{"compound": "Zn2SnCd2Te5", "space_group": "Imm2", "method": "r²SCAN", "remark": "without LO-TO splitting", "highest optical phonon frequency at Γ [cm-1]": 168}
{"compound": "CsCl-type PdCa", "method": "GGA-PBEsol", "remark": "without LO-TO splitting", "highest optical phonon frequency at Γ [cm-1]": 162}